BiGaPb6 (R-3m) by PET-OMat-S (machine-learned potential) (remark: without LO-TO splitting) → top optical phonon 63 cm-1
SnO (Pmn21), +0.5% biaxial strain in the (010) plane by PBE+D3(BJ) (remark: without LO-TO splitting) → top optical phonon 464 cm-1
BaNCOCl (P2_1/m) by SevenNet-l3i5 (machine-learned potential) (remark: without LO-TO splitting) → top optical phonon 2236 cm-1
Mg4GeSiO8 (P3m1) by rigid-ion Morse (force field) (remark: without LO-TO splitting) → top optical phonon 887 cm-1